| formula | symmetry | case | theory | electron affinity [eV] |
|---|---|---|---|---|
| PbIn2HgCl4 | C2/m, #12 | (010) face, 8.7 Å thick film | DFT (r2SCAN) | 3.09 |